YbCuPb (P63/mmc) / r²SCAN / mean Bader basin volume (Yb): 17.2 Å³ / mean Bader basin volume (Cu): 19.1 Å³ / mean Bader basin volume (Pb): 31.2 Å³
Co3ZnAl4 (P4/mmm) / r²SCAN / mean Bader basin volume (Co): 18.7 Å³ / mean Bader basin volume (Zn): 17.3 Å³ / mean Bader basin volume (Al): 6.1 Å³